Computed values

According to r2SCAN+rVV10, a neutral vacancy on the Ta sublattice (site 2 of 2) in HfTa2NbN4 (space group P3m1, no. 156) (32-atom simulation cell, with respect to the elemental phases) (remark: doubtful: it includes the strain energy of another functional's geometry) has a formation energy of 2.33 eV.